In$_3$P$_2$As (space group P$\bar{3}$m1) was studied in r2SCAN, where its volume per atom equals 21 Å³ per atom.